Computed values

K3VF7 (space group P4/mbm) | PBE+U | calculated gap between filled and empty bands at the mesh's k-points, which can be wider than the band gap (0 if under 0.1 eV) 2.01 eV
Li5Ni3As4O16 (space group Pm) | PBE+U | calculated gap between filled and empty bands at the mesh's k-points, which can be wider than the band gap (0 if under 0.1 eV) 0.00 eV